Task: estimate the r²SCAN+rVV10 result for polar orthorhombic (Pca21) Hf0.5Zr0.5O2 with Be on 3.12% of the cation sites and compensating vacancies on 1.56% of the O sites ((001) film at -2% biaxial strain, one quasi-random Zr16Hf15BeO63 cell).
Answer: mean polar displacement of the anions from their fluorite sites 0.251 Å

Task: estimate the r²SCAN+rVV10 result for polar orthorhombic (Pca21) ZrO2 with N on 3.12% of the anion sites and F on 3.12% of the anion sites (stress-free, Zr32O60N2F2 cell).
Answer: mean polar displacement of the anions from their fluorite sites 0.283 Å